First-principles data

formula, symmetry, case, method, remark, result, measured
CsTlO2, #166, "neutral V_Cs, 28-atom cell, chemical potentials of the pure elements", r2SCAN, -, E_form 2.83 eV, -
(100)-oriented C49 zirconium disilicide surface, -, film 7.3 angstroms in thickness, HSE06, -, workfunction 4.53 eV, ZrSi2 (Cmcm): work function = 3.9 eV (approximate mid-value of reported values)
Hf2Zr2S3Se5, #1, "neutral Zr_i, 48-atom cell, chemical potentials of the pure elements", optB88-vdW, doubtful: it includes the strain energy of another functional's geometry, E_form -1.64 eV, -
AgBrCl, #11, "nanosheet, N = 2 layers", LDA, -, electronic DOS in a window of about ±0.2 eV centered on the Fermi energy 0.691 states/eV per atom, -